Q: What does DFT-HSE06 give for an O interstitial defect next to a substitutional N atom in diamond cubic Si (total magnetic moment 0 μB for q = +1 and 1 μB for q = 0)?
A: The transition level above valence band (+1/0) is 0.30 eV and the transition level below conduction band (+1/0) is 0.84 eV.

Task: estimate the HISS result for interstitial O next to a W substitutional on In in InGaZnO<sub>4</sub> (P2/m) (with an ordered cation distribution, In sublattice site surrounded by 6 O at 2.19 Å on average, net spin moment 0 μB when the charge is +3 and 1 μB when it is +2, in a metastable geometry when it is +3) (remark: one charge is never the lowest (negative U); this method missed its lab check).
Answer: transition level above valence band (+3/+2) 2.36 eV and transition level below conduction band (+3/+2) 1.68 eV

Q: What does DD-r2SCAN give for Ca on Ga's site next to interstitial F in wurtzite GaN (P63mc) (in its lowest form at each charge) (remark: not checked against measurements)?
A: The transition level above valence band (-1/-2) is 1.64 eV, the pressure coefficient of the transition level's height above the valence band (-1/-2) is 8 meV/GPa and the pressure coefficient of the transition level's depth below the conduction band (-1/-2) is 30 meV/GPa.

Q: What does DD-r2SCAN give for a vacancy of Si next to interstitial H in beta-Si3N4 (P63/m) (net spin 1 μB at charge 0 and 0 μB at charge -1)?
A: The transition level above valence band (0/-1) is 1.72 eV and the transition level below conduction band (0/-1) is 5.24 eV.

Q: What does DD-r2SCAN give for a missing Ga atom next to a Si substitutional on Ga in zinc-blende GaAs (F-43m) (minimum-energy configuration at every charge state) (remark: the spin is unsure)?
A: The transition level above valence band (0/-1) is 0.31 eV, the pressure coefficient of the transition level's height above the valence band (0/-1) is -9 meV/GPa and the pressure coefficient of the transition level's depth below the conduction band (0/-1) is 123 meV/GPa.

Q: What does DD-PBE0 on r2SCAN geometries give for interstitial Ag in amorphous Ta<sub>2</sub>O<sub>5</sub> (ground-state site in each structural model, averaged over models) (remark: not checked against measurements; a learned potential made the glass; charge or spin leaves the guest in some cells; a charge between them is left out, as it didn't stay on the guest)?
A: The transition level above valence band (+1/-1) is 4.61 eV.

Task: estimate the G₀W₀@r2SCAN + r2SCAN relaxation energies result for a B interstitial defect in Si<sub>2</sub>CN<sub>4</sub> (Aea2) (remark: a lower state may be missing; a charge may not be stable; the host's gap may be too narrow; not converged with the cell's size; not checked against measurements).
Answer: transition level above valence band (+1/0) 3.97 eV and transition level above valence band (0/-1) 3.84 eV

Q: What does DFT-HSE06 give for Re on Y's site in YAl3N4 (Cm) (an ordered alloy) (remark: spin-orbit coupling matters here, and is left out; less sure for a partly filled d or f shell; a charge may not be stable; the host's gap may be too narrow)?
A: The transition level above valence band (0/-2) is 3.47 eV and the transition level below conduction band (0/-2) is 0.26 eV.

Task: estimate the DFT-r2SCAN result for C on O's site next to interstitial Li in α-quartz SiO2 (P3221) (in its lowest form at each charge) (remark: not checked against measurements).
Answer: transition level above valence band (0/-1) 3.52 eV, pressure coefficient of the transition level's height above the valence band (0/-1) 12 meV/GPa and pressure coefficient of the transition level's depth below the conduction band (0/-1) 81 meV/GPa

Q: What does DFT-r2SCAN give for a Si substitutional on Al next to a Hf substitutional on Al in theta-Al<sub>2</sub>O<sub>3</sub> (minimum-energy configuration at every charge state) (remark: not checked against measurements)?
A: The transition level above valence band (-1/-2) is 5.51 eV, the pressure coefficient of the transition level's height above the valence band (-1/-2) is 11 meV/GPa and the pressure coefficient of the transition level's depth below the conduction band (-1/-2) is 33 meV/GPa.

Q: What does DD-r2SCAN give for a missing N atom next to a Hf substitutional on Al in wurtzite AlN (total magnetic moment 2 μB for q = 0 and 1 μB for q = -1)?
A: The transition level above valence band (0/-1) is 4.88 eV and the transition level below conduction band (0/-1) is 1.77 eV.

Q: What does DFT-r2SCAN give for S on O's site next to a vacancy of O in monoclinic HfO2 (P21/c) (on the O site with 3 Hf neighbours at a mean 2.08 Å and the O site with 3 Hf neighbours at a mean 2.08 Å, net spin 1 μB at charge +1 and 0 μB at charge 0, in a metastable form at charge 0) (remark: this method missed its lab check)?
A: The transition level above valence band (+1/0) is 3.72 eV and the transition level below conduction band (+1/0) is 0.87 eV.

Q: What does DFT-HSE06 give for Pb on Zn's site in MgZnSe2 (P-4m2) (an ordered alloy) (remark: spin-orbit coupling matters here, and is left out; the host's gap may be too narrow)?
A: The transition level above valence band (+2/+1) is 0.54 eV, the transition level below conduction band (+2/+1) is 2.40 eV, the transition level above valence band (+1/0) is 1.06 eV and the transition level below conduction band (+1/0) is 1.88 eV.

Task: estimate the DFT-HSE06 result for interstitial Mo in rhombohedral LaAlO3 (R-3c) (remark: a lower state may be missing; the guest may have taken a host atom's site; less sure for a partly filled d or f shell; r2SCAN misplaces the host's 4f levels; an unsure finite-size correction; the host's gap may be too narrow; this method missed its lab check).
Answer: transition level above valence band (+6/+5) 1.36 eV and transition level below conduction band (+6/+5) 4.12 eV

Task: estimate the DD-RSH-CAM result for a Se substitutional on O in zircon-type ZrSiO<sub>4</sub> (remark: an unsure finite-size correction).
Answer: transition level above valence band (+6/+4) 2.28 eV and transition level below conduction band (+6/+4) 5.72 eV

Q: What does DFT-HSE06 give for Sb on Zn's site in MgZn7Se8 (F-43m) (an ordered alloy, on the 4b site with 4 Se neighbours at a mean 2.47 Å) (remark: the host's gap may be too narrow)?
A: The transition level above valence band (+2/+1) is 0.37 eV, the transition level below conduction band (+2/+1) is 2.13 eV, the transition level above valence band (+1/0) is 1.97 eV and the transition level below conduction band (+1/0) is 0.53 eV.

Task: estimate the DFT-HSE06 result for a N substitutional on O next to a La substitutional on Zr in baddeleyite (ZrO<sub>2</sub>) (minimum-energy configuration at every charge state) (remark: not checked against measurements).
Answer: transition level above valence band (+3/+1) 1.65 eV, pressure coefficient of the transition level's height above the valence band (+3/+1) -12 meV/GPa and pressure coefficient of the transition level's depth below the conduction band (+3/+1) 8 meV/GPa

Q: What does DD-r2SCAN give for S on O's site next to a vacancy of Zn in wurtzite ZnO (P63mc) (in its lowest form at each charge) (remark: not checked against measurements)?
A: The transition level above valence band (0/-2) is 2.06 eV, the pressure coefficient of the transition level's height above the valence band (0/-2) is 11 meV/GPa and the pressure coefficient of the transition level's depth below the conduction band (0/-2) is 5 meV/GPa.

Task: estimate the r2SCAN+rVV10 with HSE06 band edges result for a Si substitutional on Se in Ge<sub>4</sub>Se<sub>3</sub>S (P-1) (chemically ordered alloy, 2i site, 3 Ge neighbors, mean bond length 2.57 Å).
Answer: transition level above valence band (0/-2) 0.52 eV and transition level below conduction band (0/-2) 0.93 eV

Task: estimate the DD-RSH-CAM result for a Sn substitutional on S in molybdenite (MoS<sub>2</sub>) (P6<sub>3</sub>/mmc) (remark: a charge may not be stable).
Answer: transition level above valence band (+1/0) 0.02 eV

Task: estimate the r2SCAN with HSE06 band edges + a polaron self-interaction correction result for a Ca substitutional on Zr in HfZrO<sub>4</sub> (P-1) (atomically ordered alloy) (remark: a charge may not be stable; the host's gap may be too narrow; the carriers probably lie mostly on the host's atoms).
Answer: transition level above valence band (0/-1) 1.03 eV, transition level below conduction band (0/-1) 4.35 eV, transition level above valence band (-1/-2) 1.18 eV and transition level below conduction band (-1/-2) 4.20 eV

Task: estimate the DFT-HSE06 result for a Rh substitutional on Ga in Ga<sub>7</sub>AlAs<sub>8</sub> (F-43m) (atomically ordered alloy, substitution at the 4a Wyckoff site, 4 neighbouring As atoms, average site–As distance 2.46 Å) (remark: spin-orbit coupling matters here, and is left out; less sure for a partly filled d or f shell; a charge may not be stable).
Answer: transition level above valence band (-1/-2) 1.38 eV and transition level below conduction band (-1/-2) 0.10 eV

Q: What does DFT-HSE06 give for a missing Ge atom in tetragonal GeO<sub>2</sub> (total magnetic moment 2 μB for q = 0 and 1 μB for q = -1) (remark: the same atoms are lower as another defect)?
A: The transition level above valence band (0/-1) is 1.71 eV and the transition level below conduction band (0/-1) is 2.07 eV.

Q: What does r2SCAN+rVV10 + SOC give for 1T-ZrS<sub>2</sub> (monolayer, free-standing), defect: Pt adatom (remark: at one charge the adatom has sunk in, nearly as a split interstitial; such values missed their lab check)?
A: The transition level above valence band (+2/0) is 0.05 eV, the transition level below conduction band (+2/0) is 1.44 eV and the transition level relative to the vacuum level (+2/0) is -6.71 eV.

Task: estimate the DD-RSH-CAM result for an Ir substitutional on In in In<sub>3</sub>AlAs<sub>4</sub> (P-43m) (atomically ordered alloy) (remark: spin-orbit coupling matters here, and is left out; less sure for a partly filled d or f shell; a charge may not be stable).
Answer: transition level above valence band (+2/+1) 0.18 eV and transition level below conduction band (+2/+1) 0.98 eV

Task: estimate the DFT-r2SCAN result for a Ni substitutional on Ga in GaSb-I (total magnetic moment 2 μB for q = -1 and 1 μB for q = -2) (remark: one charge would lose its carrier to a band; this method missed its lab check).
Answer: transition level above valence band (-1/-2) 0.55 eV and transition level below conduction band (-1/-2) -0.13 eV

Task: estimate the r2SCAN+rVV10 result for O on B's site beside O on N's site in free-standing monolayer h-BN (remark: the same atoms are lower as another defect; such values missed their lab check).
Answer: transition level above valence band (+1/0) -0.41 eV, transition level relative to the vacuum level (+1/0) -6.45 eV, transition level above valence band (0/-1) 4.10 eV and transition level relative to the vacuum level (0/-1) -1.94 eV

Task: estimate the HISS result for a Sb substitutional on Ga in 3C-GaP (total magnetic moment 0 μB for q = +2 and 1 μB for q = +1) (remark: this method missed its lab check).
Answer: transition level above valence band (+2/+1) 1.35 eV and transition level below conduction band (+2/+1) 1.19 eV

Q: What does DFT-HSE06 give for a H interstitial defect next to a Si antisite on the C site in 4H-SiC (C site with quasi-cubic stacking, spin magnetic moments of 1 μB in the 0 charge state and 0 μB in the -1 charge state, with the 0 state in a metastable atomic configuration) (remark: one charge is never the lowest (negative U))?
A: The transition level above valence band (0/-1) is 1.48 eV and the transition level below conduction band (0/-1) is 1.66 eV.

Q: What does r2SCAN with HSE06 band edges give for a Sn substitutional on P in InAlP<sub>2</sub> (P-4m2) (remark: this method missed its lab check)?
A: The transition level above valence band (+1/0) is 0.48 eV, the transition level below conduction band (+1/0) is 1.79 eV, the transition level above valence band (0/-1) is 0.98 eV and the transition level below conduction band (0/-1) is 1.29 eV.

Q: What does DFT-HSE06 give for NH<sub>2</sub>-for-S substitution in a suspended 2H-WS<sub>2</sub> monolayer (remark: a charge is only barely stable; such values missed their lab check)?
A: The transition level above valence band (0/-1) is 2.22 eV, the transition level below conduction band (0/-1) is 0.15 eV and the transition level relative to the vacuum level (0/-1) is -3.90 eV.

Task: estimate the DFT-r2SCAN result for Ir on Ga's site in beta-Ga2O3 (C2/m) (in its lowest form at each charge) (remark: not checked against measurements).
Answer: transition level above valence band (+2/+1) 0.50 eV, pressure coefficient of the transition level's height above the valence band (+2/+1) -2 meV/GPa and pressure coefficient of the transition level's depth below the conduction band (+2/+1) 47 meV/GPa